DFT results

| Compound | Case | Method | Remark | Isotropic hyperfine coupling constant a_iso for ¹¹⁵In [MHz] | ¹¹⁵In dipolar hyperfine coupling T (A∥ = A_iso + 2T) [MHz] |
|---|---|---|---|---|---|
| bixbyite indium oxide | F–C defect pair (FO–CO), charge 0, spin 1/2, about C1 symmetry, nucleus: In with 5 O at 2.18 to 2.21 Å and 1 C at 2.33 Å, 2.33 Å from the atom with the most spin | HSE | this charge is never the stable one; the isotropic part lacks core polarization | 380 | 38.1 |